Calculated properties

Task: estimate the r2SCAN with the RPA's correction result for neutral V(Pd) in LaPdCuSi₂ (I-4m2).
Answer: RPA-corrected palladium vacancy formation energy 2.32 eV